HSE06 run on LiTl2LuF6 [Fm-3m] finished: calculated E_g (direct) = 5.51 eV
PBE run on LaMgB8 [Pmmm] finished: mass density = 4.01 g/cm3, E_hull (compound itself excluded from the hull) = 109 meV per atom, cohesive energy (E_coh) = 5.89 eV per atom, electronic density of states at the Fermi level N(E_F) = 0.16 per eV per atom
PBE run on CsNpO4 [#14] finished: mass density = 6.06 g/cm3, E_hull (compound itself excluded from the hull) = -95 meV per atom, cohesive energy (E_coh) = 5.54 eV per atom
r²SCAN run on Na2Fe3O8 [#12] finished: mass density = 3.93 g/cm3, E_hull (compound itself excluded from the hull) = 16 meV per atom, cohesive energy (E_coh) = 4.45 eV per atom
DD-RSH-CAM with spin-orbit coupling run on InGaSe3 [#160] finished: calculated band-gap energy = 1.39 eV
PBE run on Ti2Si [#62] finished: enthalpy of formation = -0.62 eV per atom
r²SCAN run on Lu2PdZn [#225] finished: net magnetization = 0.00 μB per atom
r2SCAN+rVV10 run on LaSiTe3 [#14] finished: enthalpy of formation = -1.02 eV per atom